Simulation summary

We ran a mean-field microkinetic model on RPBE//rev-vdW-DF2 (worse than guessing on published processes) on thermal ALD of Ru on Ru(0001) from Ru(Me-amd)2(CO)2, then O2, then H2 (doses: 10 Pa for 2 s then 100 Pa for 10 s then 100 Pa for 10 s, with 5 s purges, Me-amd: N,N'-dimethylacetamidinate) (remark: this model missed its lab check; the model has no sink for the precursor's carbon, so any that stays limits growth; etching; that may be false, as this functional puts deposition too far uphill; etching may be this functional's error) and found that its net growth per cycle (GPC) of Ru at 400 °C is -1.1 atoms/nm².